First-principles data

| Crystal | Space group | Case | Method | Remark | Result |
|---|---|---|---|---|---|
| Cs2Se | Fdd2 | (010) surface, 9.6 Å film | PET-OMAD-S (machine-learned potential) | - | surface energy 0.07 J/m2 |
| ScPbIO6 | P312 | neutral Cu interstitial (Cu_i), relative to the pure elements, supercell of 27 atoms | SOGGA | doubtful: it includes the strain energy of another functional's geometry | defect formation energy 1.06 eV |
| Co2AlSi2 | P-3m1 | Mo on the Co site (Mo_Co), 16.7% Mo-doped | DFT (r2SCAN) | - | density of states within about 0.4 eV of the Fermi level 0.487 states/eV per atom |
| SrLa2InN | P2/m | Fe on the In site (Fe_In), 1 of 6 replaced | DFT-PBEsol | - | substitution energy 2.74 eV |
| MoIr3O8 | R-3 | neutral O monovacancy (V_O) (next to 3 Ir), 24-site supercell | DFT-PBEsol | - | density of states within about 0.4 eV of the Fermi level 0.349 states/eV per atom |
| Ta2Pd | P4/nmm | - | rVV10 | - | lowest optical phonon at the zone centre (negative if imaginary) 80.48 cm⁻¹ |
| Ti2V3Si4 | P21/c | (100) surface, 12.1 Å film | HISS | - | work function 4.85 eV |
| WMo2O6 | P4_2/mnm | (001)-oriented surface, 8.1 Å thick film | DFT (r2SCAN) | - | mean distance to the nearest neighbour 1.940 Å; distance between the film's outermost nuclei 6.858 Å; shortest distance between two atoms 1.874 Å |
| Y2BiPS2 | P-4m2 | - | PET-OMat-S (machine-learned potential) | - | energy of mixing from YBiS and YPS in the P4/nmm structure -24.08 meV/atom |
| rutile SnO2 | P42/mnm | (101) surface, 5.3 Å film | r²SCAN+SOC | doubtful: it includes the strain energy of another functional's geometry | surface energy 1.63 J/m2 |
| ZnV2O4 | P3m1 | neutral O vacancy (site 5 of 12), 42-atom cell, from the pure elements | r²SCAN+rVV10 | doubtful: it includes the strain energy of another functional's geometry | defect formation energy 6.12 eV |
| Hf3Zr3C4N2 | P-3m1 | neutral Hf monovacancy (V_Hf) (next to 6 C), 36-site supercell | r²SCAN+D3(BJ)-ATM | - | density of states within about 0.4 eV of the Fermi level 0.161 states/eV per atom |
| Zr5VRu4 | P4/mmm | - | SevenNet-0 (machine-learned potential) | not the ground state | energy of formation -0.48 eV/atom |
| Sc4BBrCl4 | C2/m | neutral Cl monovacancy (V_Cl) (4-fold site), relative to the pure elements, supercell of 30 atoms | DFT-PBEsol | - | defect formation energy 4.38 eV |
| Ti3Co5B2 | P4/mbm | - | DFT (r2SCAN) | - | density of states within about 0.4 eV of the Fermi level 0.595 states/eV per atom |
| Ti5Si3 | P6_3/mcm | - | LAK | - | density of states within about 0.4 eV of the Fermi level 0.628 states/eV per atom |
| AlB3P3As | Pm | - | DFT (r2SCAN) | - | lattice constant a 5.680 Å; lattice constant b 3.384 Å; lattice constant c 5.961 Å |
| Ca4La | R-3m | neutral Ca monovacancy (V_Ca) (next to 12 Ca), 35-site supercell | DFT (r2SCAN) | - | density of states within about 0.4 eV of the Fermi level 1.296 states/eV per atom |
| BaLaAu2Zn2 | P-3m1 | Al on the Zn site (Al_Zn), 1 of 8 replaced | DFT-PBEsol | - | density of states within about 0.4 eV of the Fermi level 0.701 states/eV per atom |
| fluorite-type NiSi2 | - | Pt on the Si site (Pt_Si), 1 of 32 replaced | DFT (r2SCAN) | - | lattice constant a 5.385 Å; mean distance from the doped site to its 4 nearest neighbours 2.573 Å; change in volume per atom 0.305 % |
| CsRbNaYCl6 | F-43m | - | SevenNet-0 (machine-learned potential) | - | shear modulus (Hill average) 8.47 GPa; Young's modulus (Hill average) 22.05 GPa; highest zone-centre vibration of the computed cell 273.2 cm⁻¹; Poisson's ratio (Hill average) 0.301; longitudinal speed of sound in a polycrystal 3.252 km/s; transverse speed of sound in a polycrystal 1.735 km/s |
| Zr2TiCu | P4/mmm | (110) surface, 10.8 Å film | hybrid DFT (HSE06) | doubtful | density of states within about 0.2 eV of the Fermi level 0.885 states/eV per atom |
| KBO2 | R-3c | neutral O monovacancy (V_O) (4-fold site), 48-site supercell | hybrid DFT (HSE06) | - | mean outward shift of the defect site's first shell of neighbours -0.263 Å; largest shift of a host atom 0.500 Å |
| Ba3CrN3 | P6_3/m | (0001)-oriented surface, 8.1 Å thick film | DFT-PBEsol | - | density of states within about 0.2 eV of the Fermi level 0.432 states/eV per atom |
| CaZnPtGe2 | I-4m2 | (100)-oriented surface, 6.2 Å thick film | BEEF-vdW | - | work function 4.14 eV |
| YAgTe2 | P-3m1 | - | DFT-PBEsol | - | calculated band gap 0.28 eV |
| BaAuO2 | P6_3/mmc | (11-20)-oriented surface, 4.2 Å thick film | WC | - | work function 4.61 eV |
| Hf3Te2 | I4/mmm | Ir substituting for Hf (10-fold site), 1 in 15 | rVV10 | - | density of states within about 0.4 eV of the Fermi level 0.570 states/eV per atom |
| Sc4Sb3Se | Cmmm | neutral native Sc interstitial (Sc_i), 32-site supercell | hybrid DFT (HSE06) | - | density of states within about 0.4 eV of the Fermi level 0.318 states/eV per atom |
| Pt3ZnPbSb | Amm2 | - | SevenNet-l3i5 (machine-learned potential) | - | shear modulus (Hill average) 22.06 GPa; Young's modulus (Hill average) 61.29 GPa; highest zone-centre vibration of the computed cell 188.2 cm⁻¹; energy of mixing from Pt3ZnSb2 and Pt3ZnPb2 in the Cmcm structure 17.97 meV/atom; Poisson's ratio (Hill average) 0.389; longitudinal speed of sound in a polycrystal 3.042 km/s |
| Mo2SSeTe2 | P1 | I on the Se site (I_Se), 1 of 6 replaced | PET-OMat-S (machine-learned potential) | doubtful: it includes the strain energy of another functional's geometry | substitution energy 1.35 eV |
| FeCo2Ni | R3m | (11-20)-oriented surface, 7.4 Å thick film | BEEF-vdW | - | net moment 1.67 μB/atom |